First-principles data

DFT-PBEsol run on tetragonal Al₃Co₃Nb₂ in P4mm finished: density of states N(E) averaged over approximately EF ± 0.2 eV = 0.709 states/eV per atom